Simulation summary

At the r²SCAN+rVV10 level, TeS2 (C2) (at 1 GPa) shows a lattice constant a of 7.617 Å, a lattice constant b of 4.068 Å, a lattice constant c of 4.931 Å, a density of 4.167 g/cm³, a mean distance to the nearest neighbour of 2.210 Å and a shortest distance from S to its first shell of neighbours of 2.075 Å. At the r²SCAN level, Lu2CrO6 (I-42m) (+4.5% shear strain between [110] and [001]) (remark: without LO-TO splitting) shows a highest zone-center phonon frequency of 981 cm⁻¹. At the LDA (VWN) level, ZrSi2-type hafnium disilicide (at 16 GPa) shows a density of states within about 0.2 eV of the Fermi level of 0.187 states/eV per atom. At the HSE06 level, AlLuY2O6 (R-3, No. 148) (+2% biaxial strain in the (10-10) plane, other dimensions held) shows a calculated smallest direct gap of 5.811 eV. At the MACE-MPA-0 (machine-learned potential) level, Ni2YbSi2 (I4/mmm, No. 139) (-0.75% biaxial strain in the (100) plane) (remark: without LO-TO splitting) shows a highest zone-center phonon frequency of 351 cm⁻¹. According to MS1, PdAuPtSn2 (P3m1) has a calculated band gap of 0.0 eV. According to HSE06, Ni2Cu2InSn (I4mm) has a density of states within about 0.2 eV of the Fermi level of 0.307 states/eV per atom. At the PET-OMat-S (machine-learned potential) level, HfGeO4 (hafnium germanate) (I41/a, No. 88) (+2.4% uniaxial strain along [100]) shows an energy relative to the unstrained cell of 5.696 meV/atom and a uniaxial stress, positive in tension of 7.302 GPa. According to MACE-MPA-0 (machine-learned potential), InAsO4 (indium orthoarsenate) (I41/a, No. 88) has an elastic constant C44 of 31.88 GPa, a Poisson's ratio (Hill average) of 0.352, a longitudinal speed of sound in a polycrystal of 5.742 km/s, a transverse speed of sound in a polycrystal of 2.745 km/s and an elastic Debye temperature of 408.9 K. At the HSE06 level, PdCoV6 (Pm-3, No. 200) shows a calculated band gap of 0.0 eV. At the r²SCAN+D3(BJ) level, α-ZrBaP2O8 (C2/m, No. 12) shows a formation energy of -3.1 eV per atom. At the PBEsol level, Pd3Sc2Mg (P4/mmm, No. 123) (+3.6% uniaxial strain along [110]) shows a lowest optical phonon at the zone centre (negative if imaginary) of 76.58 cm⁻¹.